Calculated properties

orthorhombic Al₄CoRu₃ [Cmmm] by WC -> theoretical band gap 0.00 eV
trigonal C₆Si₂V₃W [P3m1] by DFT (r2SCAN) -> density of states within about 0.4 eV of the Fermi level 0.473 states/eV per atom